DFT results

- a-HfO2-coated a-Al2O3, Al atom (bonded to 5 O at 1.77 to 1.94 Å; 2.3 Å from the defect's centre; 2.1 Å into the amorphous Al2O3 from the interface) at interstitial H (charge +1; 1.9 Å into the amorphous Al2O3 from the interface) in a stack: HSE06 hybrid DFT (remark: one small model of the interface) intrinsic-atomic-orbital (IAO) charge of Al (ground state) 1.32 e